Compound	Space group	Case	Functional	Work function [eV]
(100) CoNiSi$_4$ surface	C2/m	12.3-Å-thick slab	PBE	4.9